First-principles data

compound, case, method, remark, result
bare α-Al2O3(0001), "ordered monolayer of the carboxylic acid C12H24O2 (R-COOH → RCOO* + H*, R = undecyl, H* on a surface anion), 2.56 molecules per nm², 1 per cell", r2SCAN+rVV10 on rev-vdW-DF2 geometries, this kind of calculation missed its lab check; such changes were mostly too negative, coating-induced vacuum level shift without band bending -0.41 eV
bare Mo(110) surface, "ordered monolayer of the thiol C12H26S (R-SH → RS* + ½ H2, R = dodecyl), 1-molecule cell, 3.58 molecules/nm²", rev-vdW-DF2, this kind of calculation missed its lab check; such changes were mostly too negative, work function change upon coating -1.60 eV
bare Ag(111) surface, "ordered monolayer of the thiol C12H26S (R-SH → RS* + ½ H2, R = dodecyl), 2-molecule cell, 5.56 molecules/nm²", optB88-vdW on rev-vdW-DF2 geometries, this kind of calculation missed its lab check; without the metal adatoms that real thiolates bind; such changes were mostly too negative; noisy by about 0.05 eV, work function change upon coating -0.90 eV
(001) face of bare monoclinic HfO2, "ordered monolayer of the sulfonic acid C4H10O3S (R-SO3H → RSO3* + H*, R = butyl, H* on a surface anion), 2-molecule cell, 2.53 molecules/nm²", optB88-vdW on rev-vdW-DF2 geometries, this kind of calculation missed its lab check; such changes were mostly too negative; includes a rearrangement of the surface, coating-induced vacuum level shift without band bending -1.44 eV
bare Pt(111), "ordered monolayer of the thiol C11H24S (R-SH → RS* + ½ H2, R = undecyl), 5 molecules per nm², 1 per cell", optB88-vdW on rev-vdW-DF2 geometries, this kind of calculation missed its lab check; such changes were mostly too negative; noisy by about 0.05 eV, work function change upon coating -2.35 eV
bare wurtzite ZnO(10-10), "ordered monolayer of the thiol C10H5F17S (R-SH → RS* + H*, R = 1H,1H,2H,2H-perfluorodecyl, H* on a surface anion), 1-molecule cell, 2.98 molecules/nm²", rev-vdW-DF2, this kind of calculation missed its lab check; such changes were mostly too negative, coating-induced vacuum level shift without band bending 0.34 eV
clean TiN(100) surface, "ordered monolayer of the carboxylic acid C7H6O2 (R-COOH → RCOO* + ½ H2, R = phenyl), 1-molecule cell, 3.74 molecules/nm²", BEEF-vdW on rev-vdW-DF2 geometries, this kind of calculation missed its lab check; such changes were mostly too negative, work function change upon coating -0.06 eV
bare Cu(100) surface, "ordered monolayer of the phosphonic acid C2H7O3P (R-PO(OH)2 → RPO3H* + ½ H2, R = ethyl), 1-molecule cell, 3.94 molecules/nm²", optB88-vdW on rev-vdW-DF2 geometries, this kind of calculation missed its lab check; such changes were mostly too negative; noisy by about 0.05 eV, work function change upon coating -1.26 eV